According to PBE+D3(BJ), SrSnPb2 (P4/mmm) has a volume per atom of 30.5 Å³/atom.